Simulation summary

[r2SCAN meta-GGA] La4Ag6CuNi [Fmm2]: mean distance from Ni to its 3 nearest neighbours = 2.640 Å